{"compound": "rhombohedral MoSr3O6", "space_group": "R-3, No. 148", "method": "derived from HSE06, and from the study of doping limits (r2SCAN, against HSE06's band edges)", "energy span from the hole-doping limit to the electron-doping limit [eV]": 3.10}
{"compound": "tetragonal In2AgSbTe2", "space_group": "I-4m2, No. 119", "method": "derived from HSE06, and from the study of doping limits (r2SCAN+rVV10, against HSE06's band edges)", "energy span from the hole-doping limit to the electron-doping limit [eV]": 0.52}
{"compound": "tetragonal ordered Mg0.5Zn0.5O", "space_group": "I4_1/amd, No. 141", "method": "derived from HSE06, and from the study of doping limits (r2SCAN, against HSE06's band edges)", "energy span from the hole-doping limit to the electron-doping limit [eV]": 3.26}
{"compound": "orthorhombic ZnCd2O3", "space_group": "Cmc2_1, No. 36", "method": "derived from HSE06, and from the study of doping limits (r2SCAN, against HSE06's band edges)", "energy span from the hole-doping limit to the electron-doping limit [eV]": 3.28}
{"compound": "Ba3InAs3", "space_group": "Pnma", "method": "derived from HSE06, and from the study of doping limits (r2SCAN, against HSE06's band edges)", "energy span from the hole-doping limit to the electron-doping limit [eV]": 1.39}
{"compound": "InO", "space_group": "I4/mmm", "method": "derived from HSE06, and from the study of doping limits (r2SCAN, against HSE06's band edges)", "energy span from the hole-doping limit to the electron-doping limit [eV]": 2.44}
{"compound": "orthorhombic CuPS", "space_group": "Pnma, No. 62", "method": "derived from HSE06, and from the study of doping limits (r2SCAN, against HSE06's band edges)", "energy span from the hole-doping limit to the electron-doping limit [eV]": 2.28}
{"compound": "CaSO4", "space_group": "P6222", "method": "derived from HSE06, and from the study of doping limits (r2SCAN, against HSE06's band edges)", "energy span from the hole-doping limit to the electron-doping limit [eV]": 4.82}
{"compound": "trigonal ordered Ga0.5Al0.5N", "space_group": "P3m1, No. 156", "method": "derived from HSE06, and from the study of doping limits (r2SCAN, against HSE06's band edges)", "energy span from the hole-doping limit to the electron-doping limit [eV]": 4.38}
{"compound": "zincblende cadmium telluride", "method": "derived from HSE06, and from the study of doping limits (r2SCAN, against HSE06's band edges)", "energy span from the hole-doping limit to the electron-doping limit [eV]": 2.16}
{"compound": "wurtsalt ZrZnN2", "method": "derived from HSE06, and from the study of doping limits (r2SCAN, against HSE06's band edges)", "energy span from the hole-doping limit to the electron-doping limit [eV]": 1.06}
{"compound": "rhombohedral In6TeO12", "space_group": "R-3, No. 148", "method": "derived from HSE06, and from the study of doping limits (r2SCAN, against HSE06's band edges)", "energy span from the hole-doping limit to the electron-doping limit [eV]": 2.14}
{"compound": "monoclinic In2Cu2Te3S", "space_group": "C2, No. 5", "method": "derived from HSE06, and from the study of doping limits (r2SCAN, against HSE06's band edges)", "energy span from the hole-doping limit to the electron-doping limit [eV]": 1.11}
{"compound": "orthorhombic Ag2BaSiS4", "space_group": "I222, No. 23", "method": "derived from HSE06, and from the study of doping limits (r2SCAN, against HSE06's band edges)", "energy span from the hole-doping limit to the electron-doping limit [eV]": 1.54}
{"compound": "tetragonal ZnBa3ON2", "space_group": "P4/mmm, No. 123", "method": "derived from HSE06, and from the study of doping limits (r2SCAN+rVV10, against HSE06's band edges)", "energy span from the hole-doping limit to the electron-doping limit [eV]": 0.33}
{"compound": "In5P3Te3", "space_group": "Cm", "method": "derived from HSE06, and from the study of doping limits (r2SCAN, against HSE06's band edges)", "energy span from the hole-doping limit to the electron-doping limit [eV]": 0.25}